Computed values

crystal & space group & method & result \\
\hline
GeHf3O8 & No. 160 & DFT-PBE & theoretical Eg^dir 4.529 eV \\
TiMo & Cmmm & DFT-r2SCAN & DOS near EF (about ±0.2 eV) 1.137 states/eV per atom; average vF 4.523 10⁵ m/s \\